Computed values

* O vacancy with added H near the amorphous ZrO2/amorphous Al2O3 interface, 1.9 Å into the amorphous Al2O3 from interface 1: r2SCAN (remark: one site in one model; a metastable level in HSE06; the passivant doesn't stay bonded at the defect; the same calculation in HSE06 missed its lab check) defect level (+2/+1) above EV of a-ZrO2 0.95 eV